{"compound": "Zr3C2", "space_group": "P-3m1", "method": "r2SCAN", "volume [Å³ per atom]": 16}
{"compound": "Pd2AgSn2", "space_group": "P-3m1", "method": "r2SCAN+SOC", "volume [Å³ per atom]": 20}
{"compound": "NaScMnCl6", "space_group": "P312", "method": "PBEsol", "remark": "doubtful", "hole mass (harmonic mean over directions) [m_e]": 3.140}
{"compound": "AuNb₂Pt", "space_group": "P4/mmm, no. 123", "method": "optB88-vdW", "remark": "doubtful", "density of states within about 0.2 eV of the Fermi level [states/eV per atom]": 0.718, "mean Fermi velocity [10⁵ m/s]": 4.529}
{"compound": "CdAs2", "space_group": "I4122", "method": "PET-OMAD-S (machine-learned potential)", "shear modulus (Hill average) [GPa]": 18.70, "Young's modulus (Hill average) [GPa]": 48.74, "elastic constant C11 [GPa]": 46.80, "elastic constant C12 [GPa]": 33.75, "elastic constant C13 [GPa]": 35.65, "elastic constant C33 [GPa]": 80.55}
{"compound": "BaZrS3", "space_group": "C2/m", "method": "PET-OMAD-S (machine-learned potential)", "remark": "without LO-TO splitting", "highest zone-center phonon [cm⁻¹]": 356}
{"compound": "Cs₂Ge₂S₂Se₂Sr", "space_group": "C2/m, no. 12", "method": "r2SCAN", "remark": "doubtful", "mean electronic relative permittivity": 5.650, "long-wavelength refractive index (mean over directions)": 2.377}
{"compound": "r-boron nitride", "system": "-0.75% equibiaxial strain in (0001)", "method": "r2SCAN+rVV10", "strain normal to the (0001) plane [%]": -0.057}
{"compound": "Ba₂PbSSrTe₃", "space_group": "Pm, no. 6", "method": "PET-MAD-S 1.6 (machine-learned potential)", "shear modulus (Hill average) [GPa]": 19.21, "Young's modulus (Hill average) [GPa]": 48.36, "highest zone-centre vibration of the computed cell [cm⁻¹]": 173.6, "energy of mixing from Ba2SrPbTe4 and Ba2SrPbS4 in the P2/m structure [meV/atom]": 26.66, "Poisson's ratio (Hill average)": 0.258, "longitudinal speed of sound in a polycrystal [km/s]": 3.287}
{"compound": "CdPb₂Se₆Sn₃", "space_group": "C2/m, no. 12", "method": "r2SCAN", "lowest optical phonon at the zone centre (negative if imaginary) [cm⁻¹]": -36.08}
{"compound": "BrH₄ILiNaO₂", "space_group": "Pm, no. 6", "method": "r2SCAN", "mean distance from Li to its 2 nearest neighbours [Å]": 1.994, "mean distance from Na to its 2 nearest neighbours [Å]": 2.413}
{"compound": "PbSiSn₂", "space_group": "P6̄m2, no. 187", "system": "-3% [0001] uniaxial strain", "method": "LDA", "remark": "doubtful", "density of states within about 0.2 eV of the Fermi level [states/eV per atom]": 0.190}
{"compound": "aluminum monosulfide", "space_group": "P6₃/mmc, no. 194", "method": "HSE06+D3", "calculated band gap [eV]": 2.5}
{"compound": "RbBiSeTe", "space_group": "R3m", "system": "on the lattice of RbBiSTe", "method": "PBEsol", "remark": "without LO-TO splitting", "highest zone-center phonon [cm⁻¹]": 153}
{"compound": "CaIr₂Ti₂", "space_group": "I4/mmm, no. 139", "method": "r2SCAN-L", "volume [Å³ per atom]": 20}
{"compound": "Cu₂GaO₄Sc", "space_group": "P3̄m1, no. 164", "method": "LDA", "calculated smallest direct gap [eV]": 1.508}
{"compound": "CaCu₂Sn₂", "space_group": "C2/m, no. 12", "method": "HSE06", "lowest optical phonon at the zone centre (negative if imaginary) [cm⁻¹]": 97.18}
{"compound": "CuP₂Zr", "space_group": "P4/nmm, no. 129", "method": "r2SCAN", "lattice constant a [Å]": 3.597, "lattice constant c [Å]": 9.319, "density [g/cm³]": 5.969, "mean distance to the nearest neighbour [Å]": 2.516}
{"compound": "Al₂Cr", "space_group": "P6/mmm, no. 191", "method": "MACE-MPA-0 (machine-learned potential)", "remark": "without LO-TO splitting", "highest zone-center phonon [cm⁻¹]": 429}
{"compound": "Cu6ZnGe", "space_group": "P-6m2", "method": "SevenNet-0 (machine-learned potential)", "bulk modulus [GPa]": 117}
{"compound": "Au₂Ba₂Sn", "space_group": "Immm, no. 71", "system": "+1.5% equibiaxial strain in (100)", "method": "MACE-MPA-0 (machine-learned potential)", "volume [Å³ per atom]": 32}
{"compound": "Al₂AsGa₂N₃", "space_group": "P3m1, no. 156", "method": "optB88-vdW", "density of states within about 0.2 eV of the Fermi level [states/eV per atom]": 0.137}
{"compound": "KO₄TaTl₂", "space_group": "Cm, no. 8", "system": "-1.5% equibiaxial strain in (001)", "method": "SevenNet-0 (machine-learned potential)", "energy relative to the unstrained cell [meV/atom]": 1.440, "mean in-plane stress, positive in tension [GPa]": -0.713}
{"compound": "As₂MoTa", "space_group": "Imm2, no. 44", "system": "-2% equibiaxial strain in (100)", "method": "PBEsol", "volume [Å³ per atom]": 16}